interstitial H in amorphous In-Ga-Zn oxide (In:Ga:Zn = 2:1:3), 162-atom sample no. 3 / r2SCAN + transition-state theory (remark: a learned potential made the glass; not checked against measurements) / proton-to-deuteron diffusion coefficient ratio at 100 °C: 1.6
H interstitial in low-density amorphous InGaZnO$_4$ (4.75 g/cm³), independent structural model 7 with 168 atoms / r2SCAN + transition-state theory (remark: a learned potential made the glass; not checked against measurements) / proton-to-deuteron diffusion coefficient ratio at 100 °C: 1.6 / proton-to-deuteron diffusion coefficient ratio at 200 °C: 1.6 / proton-to-deuteron diffusion coefficient ratio at 300 °C: 1.6 / proton-to-deuteron diffusion coefficient ratio at 400 °C: 1.5